DFT results

| Compound | Space group | Case | Theory | Remark | Result |
|---|---|---|---|---|---|
| χ-Fe5C2 | - | (001)-oriented surface, 4.9 Å film | DFT-HSE06 | - | DOS within ~0.2 eV of EF 0.209 states/eV per atom; spin polarisation of the electronic states near the Fermi level 1.42 %; maximum spin magnetic moment on a single atom 2.933 Bohr magnetons |
| monoclinic Pb3S2Br2 | C2/m | (001)-oriented surface, 7.6 Å film | DFT-r2SCAN | - | electron affinity (EA) 3.63 eV |
| RbIO2F2 | Pca21 | - | DFT-PBEsol | - | theoretical direct gap Eg,dir 4.032 eV |
| Y2ScAs2 | P4/mbm | Al substituting for As, 1 in 12 | DFT-HSE06 | doubtful: it includes the strain energy of another functional's geometry | energy of substitution 2.41 eV |
| rhombohedral ordered In0.75Ga0.25P0.25Sb0.75 | R3m | (11-20)-oriented surface, 4.4 Å film | HISS | doubtful: it includes the strain energy of another functional's geometry | E_surf 0.41 J/m2 |
| monoclinic Mg2SeBr2 | C2/m | - | AFQMC | - | cohesive energy 3.362 eV per atom |
| InGa3AsSb3 | Pmm2 | neutral As-on-Sb antisite (site 3 of 3), 32-atom cell | HSEsol | - | theoretical energy separation between the highest filled and lowest empty states 0.177 eV |
| Cu3Ga3Se2Te4 | Cc | neutral Te vacancy (site 4 of 4), 24-atom cell | DFT-r2SCAN | - | mean outward displacement of first-shell atoms from the defect site -0.002 Å; greatest distance moved by any host atom 0.694 Å |
| tetragonal Mo2Si (molybdenum silicide) | I4/mcm | Nb_Mo, 1 in 16 | DFT-PBEsol | - | DOS within ~0.4 eV of EF 0.736 states/eV per atom |
| orthorhombic Mn-Ga compound Mn5Ga6 | Immm | (001)-oriented surface, 5.9 Å film | DFT-r2SCAN | - | E_surf 1.08 J/m2 |
| orthorhombic Ru-Ga-Al compound Ru3Ga2Al | Cmmm | (100)-oriented surface, 4.2 Å film | PET-OMAD-S (machine-learned potential) | - | E_surf 2.03 J/m2 |
| tetragonal Ni-Au-Zn compound Ni2AuZn | I-4m2 | (100)-oriented surface, 5.6 Å film | DFT-r2SCAN | - | E_vac − EF 4.86 eV |
| Rb2ReCl6 | Fm-3m | (111) surface, 5.7 Å film | DFT-r2SCAN | not the ground state | electron affinity (EA) 3.83 eV |
| orthorhombic CuAlSTe | I212121 | Ge_Al, 1 in 8 | r²SCAN+D3(BJ) | - | energy of substitution 2.34 eV |
| monoclinic Ba2Ga2O5 (barium gallium oxide) | C2/m | - | WC | - | theoretical energy gap 2.78 eV |
| NbW7 | R-3m | neutral Nb vacancy, 32-atom cell, Nb-rich | DFT-r2SCAN | - | E_f 4.15 eV |